Computed values

formula & symmetry & case & method & remark & electric quadrupole coupling constant of strontium-87 [MHz] & site spin magnetisation (Voronoi-cell integration) [electrons] \\
\hline
ordered Hf$_{0.5}$Zr$_{0.5}$O$_2$ & Pc & Sr$_{Hf}$-H$_{i}$ pair, polar orthorhombic phase, Hf and Zr in alternate (001) planes, charge 0, spin 1/2, about C1 symmetry, nucleus: Sr with 8 O at 2.30 to 3.03 Å and 1 H at 2.81 Å, part of the defect, 2.32 Å from the atom with the most spin & DD-PBE0 on HSE06 geometries & this charge is never the stable one & -48.2 & 0.022 \\
monoclinic HfO$_2$ & - & Sr$_{Hf}$-W$_{Hf}$ pair, charge -1, spin 1/2, about C1 symmetry, nucleus: Sr with 7 O at 2.28 to 2.46 Å, part of the defect, 3.32 Å from the atom with the most spin & r2SCAN on HSE06 geometries & - & 46.8 & 0.000 \\